We ran GGA-PBE on Y2Ga2AlInN6 in P1 and found that its directional harmonic mean hole mass ⟨1/mh*⟩⁻¹ is 1.559 mₑ.

When TiPd₂Zn in P4/mmm, #123 (+3% isotropic strain within the (001) plane) is calculated with GGA-PBEsol, the length of lattice vector a is 3.316 Å, the unit cell dimension c is 5.491 Å, the mass per unit volume is 8.967 g/cm^3, the ⟨dNN⟩ is 2.716 Å, the shortest Zn–X distance (X in the first shell) is 2.715 Å and the maximum distance from Zn to its first-shell neighbors is 2.745 Å.

We ran AM05 on WGeO₄ in Cmmm, #65 and found that its lowest zone-centre optic mode frequency (negative when imaginary) is 89.74 cm⁻¹.

When TiMn₄Al₈ in I4/mmm, #139 is calculated with DFT-LDA, the density of states N(E) averaged over approximately EF ± 0.4 eV is 0.759 states/eV per atom.

When a 2D form of SnHgSe₂ is calculated with GGA-PBEsol, the conduction-band effective mass is 0.34 mₑ.

We ran DFT-LDA on NbWSSe₃ in P3m1, #156 and found that its density of states N(E) averaged over approximately EF ± 0.2 eV is 0.463 states/eV per atom.

We ran GGA-PBEsol on ZrCuHg₂ in F4̄3m, #216 (+2% isotropic strain within the (001) plane) and found that its density of states N(E) averaged over approximately EF ± 0.2 eV is 0.408 states/eV per atom, its mean magnitude of the group velocity on the Fermi surface is 5.634 10⁵ m/s and its strain energy is 2.253 meV/atom.

When CsMn₂P₂ in I4/mmm, #139 is calculated with MS2 (remark: doubtful: it includes the strain energy of another functional's geometry), the heat of formation is -0.4 eV atom⁻¹.